We ran RPBE on Ge4Si3 (space group Cm, No. 8) and found that its computed largest Eg near the Fermi energy is 0.577 eV and its computed electronic gap between occupied and empty levels is 0.577 eV.

We ran LDA on a freestanding sheet of PbBr2 (lead(II) bromide) (space group R-3m, No. 166) (5-layer stack) and found that its conduction band minimum below the vacuum level is 4.74 eV.